an adlayer of cymene on Ru(0001), 1.59 nm² cell, cymene: p-cymene by r²SCAN+rVV10//rev-vdW-DF2 (remark: not checked against measurements; a forced packing, past saturation) => mean adsorption energy per adsorbate at 2.5 per nm² (negative values mean binding) -1.72 eV
substitutional Ag on the Ta site in amorphous TaC, mean over sites by RPBE on r²SCAN geometries (remark: not checked against measurements; a learned potential made the glass; other atoms move most in some hops; some hops don't start from their lowest state; only 2 sites gave a value; sites were chosen for an easy hop of the host's atom) => energy barrier for hopping into an adjacent Ta vacancy 0.38 eV
non-crystalline In2O3, In atom (bonded to 6 O; 3.37 Å from the defect) at interstitial H (charge +1; as a hydroxyl; nearest metals In at 2.7 Å, In at 2.7 Å, In at 2.7 Å, In at 2.8 Å and In at 2.9 Å) by DFT (r2SCAN) (remark: such values missed their lab check, which had only other elements; a learned potential made the glass) => quadrupole coupling constant C_Q of ¹¹⁵In -277 MHz, electric field gradient asymmetry parameter 0.67
Si substituting for Co at the coincidence interface of Si-terminated CoSi2(111) with Ti(0001), one antisite atom per 0.86 nm², matched at 7:12 surface cells, rotated by 10.9°, Ti strained by -2.2% and -2.2% by DFT (PBEsol) (remark: the same calculation in r2SCAN missed its lab check; an idealized interface, with no sites tried inside the Ti; the partner has distorted; the fracture surfaces are metastable; the interface was relaxed in a higher electronic state; the conductor would break within itself first) => Rice–Wang work-of-separation change per antisite atom with the antisite on the Ti fracture surface, negative if embrittling -2.04 eV
2-atom rhodium nucleus on clean TiN(111) (Ti-terminated), lowest form found, unreacted with the surface by r²SCAN+rVV10 (remark: this method missed its lab check; the program warned about an electronic state; the slab's magnetism may be an artefact) => binding energy per atom relative to isolated adatoms (positive = bound) 0.10 eV, detachment energy of one atom to an isolated adatom 0.20 eV, energy per atom relative to the bulk metal -0.48 eV, cohesive energy per atom of the adsorbed cluster, including its bonding to the surface, vs. free atoms (positive = bound) 6.26 eV
rearranged hydroxylated (OH-terminated) hexagonal La2O3(0001) surface at an adsorbed HCl coverage of 0.8 nm⁻², 1.20 nm² cell by HSE06//r²SCAN+rVV10 => ΔE_vac vs. the unmodified surface (referenced to the potential deep in the slab) 1.01 eV
bare Mo(110) surface, reaction [C4H9S]* + Mo(CO)6 → [C4H9S]Mo(CO)5* + CO at a full inhibitor layer of butanethiol (bound by BuSH → C4H9S* + ½ H2; 5.9 per nm²), 1.54 nm² cell, gas at 10 Pa by transition-state theory on r²SCAN+rVV10 (remark: not checked against measurements; a structure isn't fully relaxed; from a constrained structure, not a true saddle; with estimated vibrations) => log10(A / s⁻¹) for the reaction from the adsorbed state at 250 °C 10.4, common logarithm of the forward reaction rate coefficient (per second, from the adsorbed state) at 250 °C -35.9
arsenic dangling bond backed by two gallium atoms in the vicinity of the interface of Al$_2$O$_3$ with arsenic-terminated GaAs(001), 0.7 Å into the GaAs from interface 1, the upper As-terminated (001) face of GaAs against Al2O3, total charge 0, reaction: among the atoms of As• + HF, a step that breaks As-As, O-Al and F-H and forms As-H, As-As and Al-F by RPBE (remark: one path at one site in one model; may include a change elsewhere in the stack; the start was held apart, and is no minimum; not checked against measurements) => energy of the initial state with respect to the neutral dangling bond plus free HF 0.31 eV